Calculated properties

Calculations on BCl3 adsorbed on bare cubic TaN(100), distorted (coverage 0.65 per nm², intact) with r2SCAN+rVV10 (remark: distant slab atoms move, so it may depend on the cell's size; the thin slab distorts; the surface is metastable, as it has a lower form; a bond of the surface opens) yield a shortest bond from adsorbate Cl to surface Ta of 2.60 Å, a shortest bond from adsorbate B to surface N of 1.48 Å and a largest change in B-Cl bond length on adsorption of 0.220 Å.